Relaxed structures from a DFT study of interstitial H near the interface of pseudomorphic Al0.5Ga0.5N on GaN(0001)

They can include metastable forms and reference structures, such as a clean host or a free molecule. Learned potentials proposed many of the starting structures, and made any amorphous part.

A periodic cell (Al80Ga240HN320, net moment 1 μB), relaxed in HSE06:
641
Lattice="12.7344 11.0283 0 -12.7344 11.0283 0 0 0 25.6158" pbc="T T T"
N 0.001 1.84 0.726
N -4.778 4.594 0.681
N -1.591 4.597 0.726
N 1.589 4.594 0.681
N 4.777 4.597 0.726
N -6.37 7.351 0.681
N -3.183 7.354 0.726
N -0.003 7.351 0.681
N 3.185 7.354 0.726
N 6.364 7.351 0.682
N -11.141 10.111 0.726
N -7.962 10.108 0.681
N -4.774 10.111 0.726
N -1.595 10.109 0.682
N 1.593 10.111 0.726
N 4.773 10.108 0.682
N 7.96 10.111 0.726
N 11.14 10.108 0.681
N -9.554 12.865 0.681
N -6.366 12.868 0.726
N -3.186 12.865 0.682
N 0.001 12.868 0.726
N 3.181 12.865 0.681
N 6.368 12.868 0.726
N 9.548 12.865 0.681
N -4.778 15.623 0.682
N -1.59 15.625 0.726
N 1.589 15.622 0.681
N 4.776 15.625 0.726
N -3.182 18.382 0.726
N -0.003 18.379 0.681
N 3.185 18.382 0.726
Ga -3.189 3.674 1.334
Ga 0.004 3.679 1.347
Ga 3.178 3.674 1.334
Ga -4.781 6.431 1.334
Ga -1.588 6.436 1.348
Ga 1.586 6.431 1.334
Ga 4.78 6.436 1.348
Ga -9.547 9.193 1.348
Ga -6.373 9.188 1.334
Ga -3.179 9.194 1.348
Ga -0.006 9.188 1.334
Ga 3.188 9.194 1.348
Ga 6.361 9.188 1.334
Ga 9.555 9.193 1.348
Ga -7.965 11.945 1.334
Ga -1.597 11.945 1.335
Ga 4.77 11.945 1.334
Ga 11.137 11.945 1.334
Ga -11.138 11.95 1.347
Ga -4.771 11.95 1.348
Ga 1.596 11.951 1.348
Ga 7.963 11.95 1.348
Ga -6.363 14.708 1.348
Ga -3.189 14.702 1.334
Ga 0.004 14.708 1.348
Ga 3.178 14.702 1.334
Ga 6.371 14.708 1.348
Ga -4.781 17.459 1.334
Ga -1.588 17.464 1.348
Ga 1.586 17.459 1.334
Ga 4.78 17.464 1.348
Ga -0.006 20.216 1.334
N -3.187 3.675 3.295
N 0.001 3.678 3.303
N 3.181 3.675 3.295
N -4.778 6.433 3.296
N -1.591 6.435 3.304
N 1.589 6.433 3.295
N 4.776 6.435 3.303
N -9.55 9.191 3.303
N -6.37 9.189 3.295
N -3.183 9.192 3.304
N -0.003 9.19 3.296
N 3.184 9.192 3.304
N 6.364 9.19 3.296
N 9.552 9.192 3.304
N -11.142 11.949 3.303
N -7.962 11.946 3.295
N -4.774 11.949 3.304
N -1.595 11.946 3.296
N 1.593 11.949 3.304
N 4.772 11.946 3.296
N 7.96 11.949 3.304
N 11.14 11.946 3.295
N -6.366 14.706 3.303
N -3.186 14.703 3.296
N 0.001 14.706 3.304
N 3.181 14.703 3.296
N 6.368 14.706 3.304
N -4.778 17.461 3.295
N -1.591 17.463 3.304
N 1.589 17.46 3.295
N 4.776 17.463 3.304
N -0.003 20.217 3.295
Ga -0.002 1.838 3.93
Ga -4.776 4.596 3.934
Ga -1.594 4.595 3.93
Ga 1.592 4.596 3.934
Ga 4.774 4.595 3.93
Ga -6.367 7.353 3.934
Ga -3.186 7.352 3.931
Ga 0 7.353 3.934
Ga 3.182 7.352 3.931
Ga 6.367 7.353 3.934
Ga -11.145 10.109 3.93
Ga -7.959 10.11 3.934
Ga -4.777 10.109 3.931
Ga -1.592 10.11 3.935
Ga 1.59 10.109 3.931
Ga 4.775 10.11 3.935
Ga 7.957 10.109 3.931
Ga 11.142 10.11 3.934
Ga -9.551 12.867 3.933
Ga -6.369 12.866 3.93
Ga -3.184 12.867 3.935
Ga -0.002 12.866 3.931
Ga 3.184 12.867 3.935
Ga 6.365 12.866 3.931
Ga 9.551 12.867 3.934
Ga -4.775 15.624 3.934
Ga -1.594 15.623 3.931
Ga 1.592 15.624 3.934
Ga 4.773 15.623 3.931
Ga -3.185 18.38 3.931
Ga 0 18.381 3.934
Ga 3.182 18.38 3.931
N -0.002 1.838 5.89
N -4.777 4.596 5.892
N -1.594 4.596 5.89
N 1.591 4.596 5.891
N 4.774 4.595 5.89
N -6.368 7.353 5.893
N -3.186 7.352 5.891
N -0.001 7.353 5.892
N 3.182 7.353 5.89
N 6.367 7.353 5.892
N -11.144 10.109 5.89
N -7.96 10.109 5.892
N -4.777 10.109 5.891
N -1.593 10.11 5.893
N 1.59 10.109 5.891
N 4.774 10.11 5.893
N 7.957 10.109 5.891
N 11.141 10.109 5.891
N -9.551 12.867 5.891
N -6.368 12.866 5.89
N -3.184 12.866 5.893
N -0.002 12.866 5.891
N 3.183 12.866 5.893
N 6.365 12.866 5.891
N 9.549 12.867 5.892
N -4.776 15.624 5.892
N -1.593 15.623 5.891
N 1.591 15.623 5.893
N 4.774 15.623 5.891
N -3.185 18.38 5.891
N -0.001 18.38 5.892
N 3.182 18.38 5.89
Ga -3.185 3.676 6.524
Ga -0.002 3.676 6.523
Ga 3.183 3.677 6.523
Ga -4.777 6.434 6.525
Ga -1.594 6.434 6.524
Ga 1.591 6.434 6.524
Ga 4.774 6.434 6.523
Ga -9.552 9.19 6.523
Ga -6.368 9.191 6.525
Ga -3.185 9.19 6.525
Ga -0.001 9.191 6.525
Ga 3.182 9.19 6.525
Ga 6.366 9.191 6.525
Ga 9.549 9.19 6.524
Ga -11.144 11.947 6.523
Ga -7.959 11.947 6.524
Ga -4.777 11.947 6.525
Ga -1.593 11.947 6.525
Ga 1.59 11.947 6.525
Ga 4.774 11.948 6.525
Ga 7.957 11.947 6.524
Ga 11.141 11.947 6.523
Ga -6.368 14.704 6.523
Ga -3.184 14.705 6.525
Ga -0.002 14.704 6.525
Ga 3.183 14.704 6.525
Ga 6.365 14.704 6.525
Ga -4.776 17.462 6.524
Ga -1.593 17.461 6.524
Ga 1.591 17.462 6.525
Ga 4.774 17.461 6.525
Ga -0.001 20.218 6.523
N -3.186 3.676 8.48
N -0.003 3.676 8.482
N 3.183 3.677 8.48
N -4.777 6.434 8.482
N -1.594 6.434 8.483
N 1.59 6.434 8.481
N 4.774 6.435 8.482
N -9.552 9.189 8.483
N -6.369 9.191 8.483
N -3.186 9.19 8.485
N -0.001 9.19 8.483
N 3.182 9.19 8.485
N 6.366 9.191 8.482
N 9.549 9.19 8.485
N -11.145 11.946 8.482
N -7.96 11.947 8.48
N -4.777 11.947 8.485
N -1.593 11.947 8.483
N 1.59 11.947 8.485
N 4.774 11.947 8.483
N 7.957 11.947 8.485
N 11.14 11.947 8.48
N -6.367 14.704 8.482
N -3.184 14.704 8.482
N -0.002 14.704 8.485
N 3.182 14.704 8.483
N 6.365 14.704 8.485
N -4.776 17.462 8.482
N -1.594 17.461 8.485
N 1.591 17.461 8.482
N 4.774 17.461 8.485
N -0.002 20.218 8.48
Ga -0.003 1.837 9.114
Ga -4.776 4.596 9.115
Ga -1.597 4.596 9.114
Ga 1.591 4.596 9.111
Ga 4.775 4.596 9.113
Ga -6.368 7.353 9.116
Ga -3.187 7.352 9.118
Ga 0 7.352 9.116
Ga 3.181 7.351 9.118
Ga 6.367 7.353 9.115
Ga -11.145 10.106 9.114
Ga -7.96 10.111 9.116
Ga -4.778 10.109 9.118
Ga -1.592 10.11 9.116
Ga 1.589 10.108 9.118
Ga 4.775 10.11 9.116
Ga 7.957 10.109 9.118
Ga 11.142 10.11 9.115
Ga -9.551 12.867 9.111
Ga -6.37 12.866 9.118
Ga -3.184 12.867 9.116
Ga -0.003 12.865 9.118
Ga 3.183 12.867 9.116
Ga 6.364 12.866 9.118
Ga 9.55 12.867 9.114
Ga -4.775 15.624 9.115
Ga -1.594 15.622 9.118
Ga 1.591 15.624 9.115
Ga 4.773 15.623 9.118
Ga -3.186 18.38 9.118
Ga -0.001 18.381 9.115
Ga 3.181 18.38 9.117
N -0.005 1.836 11.072
N -4.776 4.597 11.072
N -1.601 4.596 11.072
N 1.592 4.596 11.066
N 4.777 4.597 11.07
N 3.179 7.349 11.079
N -6.367 7.354 11.073
N -3.189 7.352 11.078
N 0.001 7.352 11.074
N 6.369 7.355 11.072
N -11.147 10.103 11.072
N -7.96 10.112 11.073
N -4.78 10.108 11.079
N -1.591 10.11 11.073
N 1.588 10.107 11.079
N 4.776 10.11 11.073
N 7.956 10.108 11.078
N 11.143 10.11 11.072
N -9.55 12.868 11.066
N -6.373 12.865 11.079
N -3.183 12.867 11.073
N -0.004 12.864 11.079
N 3.184 12.867 11.073
N 6.363 12.864 11.078
N 9.551 12.868 11.072
N -4.773 15.625 11.072
N -1.595 15.621 11.078
N 1.592 15.624 11.073
N 4.771 15.622 11.078
N -3.187 18.379 11.078
N 0 18.38 11.072
N 3.18 18.378 11.078
Ga -3.189 3.676 11.714
Ga -0.004 3.679 11.692
Ga 3.185 3.678 11.7
Ga -4.78 6.432 11.716
Ga -1.593 6.435 11.704
Ga 1.588 6.429 11.718
Ga 4.777 6.436 11.703
Ga -9.551 9.19 11.704
Ga -6.372 9.19 11.716
Ga -3.184 9.192 11.705
Ga -0.004 9.188 11.716
Ga 3.184 9.19 11.706
Ga 6.364 9.19 11.716
Ga 9.551 9.191 11.704
Ga -11.143 11.944 11.692
Ga -7.966 11.948 11.718
Ga -4.776 11.949 11.706
Ga -1.596 11.945 11.716
Ga 1.592 11.947 11.705
Ga 4.771 11.945 11.716
Ga 7.959 11.949 11.704
Ga 11.139 11.946 11.715
Ga -6.365 14.706 11.703
Ga -3.187 14.703 11.716
Ga 0.001 14.705 11.705
Ga 3.179 14.702 11.716
Ga 6.367 14.705 11.705
Ga -4.779 17.46 11.715
Ga -1.592 17.462 11.705
Ga 1.588 17.459 11.716
Ga 4.776 17.462 11.705
Ga -0.004 20.215 11.714
N 0.009 3.704 13.64
N -11.115 11.943 13.64
N -3.22 3.659 13.683
N 3.179 3.674 13.659
N -4.808 6.417 13.683
N 1.56 6.408 13.686
N -1.565 6.455 13.66
N 4.809 6.457 13.659
N -9.52 9.204 13.659
N -6.4 9.175 13.684
N -3.156 9.21 13.66
N -0.031 9.172 13.684
N 3.213 9.207 13.66
N 6.337 9.175 13.683
N 9.58 9.208 13.659
N -7.997 11.934 13.686
N -1.623 11.929 13.683
N 4.744 11.929 13.683
N 11.11 11.929 13.683
N -4.748 11.966 13.66
N 1.621 11.964 13.66
N 7.988 11.966 13.659
N -6.331 14.723 13.659
N -3.213 14.686 13.683
N 0.03 14.721 13.66
N 3.152 14.686 13.683
N 6.395 14.722 13.659
N -4.806 17.445 13.683
N 1.56 17.443 13.683
N -1.563 17.478 13.659
N 4.805 17.478 13.659
N -0.034 20.197 13.683
Ga 0.004 1.841 14.27
Al -4.781 4.595 14.264
Ga -1.599 4.6 14.274
Al 1.591 4.577 14.264
Ga 4.788 4.603 14.274
Al -0.001 7.348 14.265
Al -6.371 7.352 14.265
Ga -3.184 7.356 14.278
Ga 3.184 7.35 14.278
Al 6.367 7.355 14.265
Ga -11.142 10.103 14.274
Al -7.964 10.111 14.265
Ga -4.776 10.112 14.278
Al -1.594 10.108 14.265
Ga 1.593 10.11 14.278
Al 4.773 10.108 14.264
Ga 7.961 10.112 14.278
Al 11.14 10.108 14.264
Al -9.568 12.876 14.264
Ga -6.369 12.869 14.278
Al -3.186 12.865 14.265
Ga 0.001 12.867 14.278
Al 3.181 12.865 14.265
Ga 6.368 12.868 14.278
Al 9.548 12.866 14.264
Al -4.774 15.623 14.265
Ga -1.589 15.624 14.278
Al 1.59 15.622 14.265
Ga 4.776 15.624 14.278
Ga -3.181 18.382 14.278
Al -0.003 18.378 14.265
Ga 3.186 18.38 14.278
H 1.625 2.777 15.14
N -4.809 4.577 16.161
N -1.565 4.613 16.236
N 1.56 4.595 16.18
N 4.807 4.614 16.236
N -6.4 7.332 16.161
N -0.035 7.338 16.162
N 6.335 7.335 16.161
N -3.156 7.369 16.237
N 3.214 7.373 16.238
N -11.115 10.125 16.235
N -7.99 10.087 16.162
N -4.748 10.126 16.237
N -1.626 10.092 16.161
N 1.62 10.126 16.237
N 4.743 10.092 16.161
N 7.987 10.126 16.237
N 11.107 10.087 16.161
N -9.567 12.84 16.181
N -3.215 12.848 16.161
N 3.15 12.848 16.161
N 9.513 12.847 16.161
N -6.334 12.883 16.238
N 0.028 12.883 16.236
N 6.393 12.884 16.236
N -4.807 15.605 16.161
N -1.563 15.64 16.237
N 1.559 15.605 16.161
N 4.803 15.64 16.237
N -3.156 18.396 16.236
N -0.033 18.361 16.161
N 3.212 18.396 16.237
N 0.012 1.846 16.251
Ga -3.195 3.671 16.805
Al -0.002 3.682 16.808
Ga 3.185 3.678 16.818
Ga -4.785 6.428 16.805
Al -1.588 6.437 16.801
Ga 1.582 6.447 16.813
Al 4.782 6.439 16.801
Al -9.546 9.193 16.801
Ga -6.376 9.182 16.805
Al -3.179 9.194 16.801
Ga -0.012 9.188 16.805
Al 3.19 9.197 16.801
Ga 6.357 9.186 16.805
Al 9.554 9.191 16.801
Al -11.139 11.945 16.808
Ga -7.952 11.933 16.813
Ga -1.601 11.943 16.805
Ga 4.765 11.943 16.805
Ga 11.119 11.935 16.811
Al -4.767 11.951 16.801
Al 1.596 11.951 16.801
Al 7.96 11.951 16.801
Al -6.36 14.708 16.801
Ga -3.192 14.699 16.805
Al 0.005 14.708 16.801
Ga 3.173 14.699 16.805
Al 6.371 14.708 16.801
Ga -4.785 17.456 16.805
Al -1.587 17.464 16.801
Ga 1.582 17.456 16.805
Al 4.78 17.464 16.801
Ga -0.011 20.213 16.805
N 0.032 3.697 18.7
N -1.558 6.454 18.696
N 4.809 6.454 18.696
N -9.517 9.21 18.696
N -3.15 9.21 18.696
N 3.217 9.211 18.696
N 9.584 9.209 18.696
N -11.109 11.966 18.7
N -4.741 11.967 18.696
N 1.625 11.967 18.696
N 7.991 11.967 18.696
N -6.333 14.724 18.696
N 0.034 14.724 18.695
N 6.4 14.724 18.695
N -1.558 17.481 18.695
N 4.809 17.481 18.695
N -3.216 3.658 18.765
N 3.154 3.66 18.772
N -4.807 6.415 18.765
N 1.56 6.42 18.771
N -6.399 9.172 18.765
N -0.033 9.173 18.765
N 6.335 9.173 18.765
N -7.987 11.927 18.771
N -1.624 11.93 18.765
N 4.743 11.93 18.765
N 11.106 11.927 18.77
N -3.215 14.687 18.765
N 3.151 14.687 18.765
N -4.808 17.443 18.765
N 1.56 17.444 18.765
N -0.033 20.201 18.765
Ga 0.005 1.842 19.335
Al -4.782 4.592 19.333
Ga -1.586 4.601 19.337
Al 1.585 4.594 19.335
Ga 4.786 4.602 19.338
Al -6.373 7.348 19.334
Al 6.361 7.35 19.334
Ga -3.176 7.358 19.334
Al -0.008 7.351 19.336
Ga 3.193 7.36 19.337
Ga -11.135 10.113 19.337
Al -7.964 10.104 19.336
Ga -4.767 10.114 19.334
Al -1.598 10.107 19.334
Ga 1.599 10.115 19.334
Al 4.769 10.107 19.334
Ga 7.966 10.114 19.334
Al 11.135 10.104 19.336
Al -9.555 12.862 19.335
Ga -6.357 12.872 19.337
Al -3.189 12.864 19.334
Ga 0.008 12.872 19.334
Al 3.177 12.864 19.333
Ga 6.374 12.872 19.334
Al 9.542 12.863 19.336
Al -4.781 15.62 19.334
Ga -1.584 15.629 19.334
Al 1.586 15.621 19.333
Ga 4.783 15.629 19.334
Ga -3.176 18.385 19.334
Al -0.006 18.377 19.333
Ga 3.191 18.385 19.334
N -4.811 4.575 21.226
N 1.556 4.576 21.227
N -6.403 7.332 21.226
N -0.036 7.333 21.228
N 6.332 7.332 21.227
N -7.994 10.089 21.228
N -1.627 10.09 21.226
N 4.74 10.09 21.226
N 11.107 10.089 21.228
N -9.586 12.846 21.227
N -3.219 12.847 21.226
N 3.148 12.847 21.226
N 9.514 12.847 21.228
N -4.811 15.604 21.226
N 1.556 15.604 21.226
N -0.036 18.36 21.226
N 0.029 1.856 21.296
N -1.563 4.613 21.297
N 4.806 4.614 21.298
N -3.154 7.37 21.296
N 3.214 7.371 21.298
N -11.113 10.127 21.297
N -4.746 10.127 21.296
N 1.622 10.127 21.296
N 7.989 10.127 21.296
N -6.336 12.885 21.298
N 0.03 12.884 21.296
N 6.397 12.884 21.296
N -1.562 15.641 21.296
N 4.805 15.641 21.295
N -3.154 18.398 21.296
N 3.213 18.398 21.296
Ga -3.195 3.671 21.865
Al 0.004 3.68 21.866
Ga 3.173 3.671 21.864
Ga -4.786 6.428 21.864
Al -1.588 6.437 21.867
Ga 1.581 6.428 21.865
Al 4.781 6.437 21.867
Al -9.546 9.193 21.866
Ga -6.377 9.184 21.865
Al -3.179 9.194 21.866
Ga -0.011 9.186 21.865
Al 3.188 9.194 21.866
Ga 6.357 9.185 21.864
Al 9.555 9.193 21.866
Ga -7.969 11.942 21.865
Ga -1.602 11.942 21.864
Ga 4.765 11.942 21.864
Ga 11.131 11.941 21.864
Al -11.138 11.951 21.866
Al -4.77 11.951 21.866
Al 1.596 11.951 21.865
Al 7.963 11.951 21.866
Al -6.362 14.708 21.867
Ga -3.194 14.699 21.864
Al 0.005 14.708 21.865
Ga 3.173 14.699 21.864
Al 6.372 14.708 21.865
Ga -4.786 17.456 21.864
Al -1.587 17.465 21.865
Ga 1.581 17.456 21.864
Al 4.78 17.465 21.865
Ga -0.011 20.212 21.865
N -3.218 3.657 23.823
N 0.035 3.697 23.761
N 3.149 3.657 23.823
N -4.81 6.414 23.823
N 1.557 6.414 23.823
N -1.557 6.454 23.761
N 4.81 6.454 23.762
N -9.516 9.211 23.761
N -6.401 9.171 23.823
N -3.149 9.211 23.761
N -0.034 9.171 23.823
N 3.218 9.211 23.761
N 6.333 9.171 23.823
N 9.585 9.211 23.761
N -7.993 11.928 23.823
N -1.626 11.928 23.823
N 4.741 11.928 23.823
N 11.108 11.928 23.823
N -11.108 11.968 23.761
N -4.74 11.968 23.761
N 1.626 11.968 23.761
N 7.993 11.968 23.761
N -6.332 14.725 23.762
N -3.218 14.685 23.823
N 0.035 14.725 23.76
N 3.149 14.685 23.823
N 6.402 14.725 23.761
N -4.81 17.442 23.823
N 1.558 17.442 23.823
N -1.557 17.482 23.761
N 4.81 17.482 23.761
N -0.034 20.199 23.823
Ga 0.005 1.842 24.389
Al -4.78 4.593 24.398
Ga -1.587 4.599 24.39
Al 1.588 4.593 24.398
Ga 4.78 4.599 24.39
Al -6.371 7.35 24.398
Ga -3.179 7.356 24.39
Al -0.004 7.351 24.398
Ga 3.188 7.356 24.39
Al 6.363 7.351 24.398
Ga -11.138 10.113 24.39
Al -7.963 10.107 24.398
Ga -4.77 10.113 24.39
Al -1.596 10.108 24.398
Ga 1.597 10.113 24.39
Al 4.771 10.108 24.398
Ga 7.964 10.113 24.39
Al 11.138 10.107 24.398
Al -9.555 12.865 24.398
Ga -6.362 12.87 24.39
Al -3.187 12.865 24.398
Ga 0.005 12.87 24.389
Al 3.179 12.865 24.398
Ga 6.372 12.87 24.389
Al 9.547 12.865 24.398
Al -4.779 15.622 24.398
Ga -1.587 15.627 24.389
Al 1.588 15.622 24.398
Ga 4.78 15.627 24.389
Ga -3.179 18.384 24.389
Al -0.004 18.379 24.398
Ga 3.189 18.384 24.39
